Calculated properties

Formula, System, Functional, Remark, Result
the Σ7 (321)[-111] symmetric tilt grain boundary in bcc W, "pulled along its normal at 0 K with the lateral lattice held, 60-site bicrystal 5.5 Å across at its narrowest with boundaries 13 Å apart, 450 eV cutoff, strain counted from the clean bicrystal's length, tension positive", DFT (PBEsol), not fully relaxed, normal stress at 15% strain 16.5 GPa; normal stress at 18% strain 18.3 GPa
perfect-lattice fcc Cu, "tension normal to (-1-15) at 0 K, lateral lattice fixed, no shear, smallest cell so no slip is possible, tensile stress positive", DFT (PBEsol), -, normal stress at 0% strain 0.0 GPa; normal stress at 3% strain 5.8 GPa; normal stress at 6% strain 10.6 GPa; normal stress at 9% strain 14.6 GPa; normal stress at 12% strain 17.9 GPa; normal stress at 15% strain 20.5 GPa